Simulation summary

DFT (PBEsol) gives a free-standing 2D crystal of vanadium diselenide a density of electronic states g(E) within roughly 0.2 eV on either side of the Fermi level of 0.553 states/eV per atom and a spin polarisation in the vicinity of the Fermi level of -10.46 %.

DFT (PBE) predicts that Pd3Au3Sn2 (space group No. 166) has a density of electronic states g(E) within roughly 0.2 eV on either side of the Fermi level of 0.426 states/eV per atom.

RPBE gives PbVN2 (space group No. 166) (at p = 12 GPa) a density of electronic states g(E) within roughly 0.2 eV on either side of the Fermi level of 0.376 states/eV per atom and an average electron speed at the Fermi level of 4.165 10⁵ m/s.

DFT (PBE) gives InNi2Sb (space group No. 187) a density of electronic states g(E) within roughly 0.2 eV on either side of the Fermi level of 0.571 states/eV per atom, an average electron speed at the Fermi level of 6.039 10⁵ m/s, an intraband plasma frequency ω_p (isotropic average) of 6.097 eV, a Drude plasma frequency for light polarized in the basal plane of 6.937 eV, an ω_p ∥ c of 3.908 eV and a mean ρ_0 × λ over crystal directions of 9.433 10⁻¹⁶ Ω m².